Simulation summary

monoclinic Y2MoO6(221) slab
functional: DFT-r2SCAN
surface formation energy: 0.93 J/m2

Ti3Pt in Pm-3n, (321) surface
functional: DFT-r2SCAN
electron work function: 3.60 eV